First-principles data

Within transition-state theory on rev-vdW-DF2//r2SCAN+rVV10, (dimethylamino)dimethyl(octyl)silane adsorbed on amorphous HfO2 with 6.7 OH/nm² (surface cell area 2.39 nm²) (remark: not checked against measurements; includes a rearrangement of the surface; one patch of a glass that a learned potential made) is found to have a molecular desorption activation energy from the local Arrhenius slope at 250 °C of 1.48 eV, a log10 of the molecular desorption rate constant in s⁻¹ at 150 °C of 2.6, a log10 of the molecular desorption rate constant in s⁻¹ at 250 °C of 6.0, a log10 of the molecular desorption rate constant in s⁻¹ at 350 °C of 8.3 and a log10 of the molecular desorption rate constant in s⁻¹ at 450 °C of 9.9.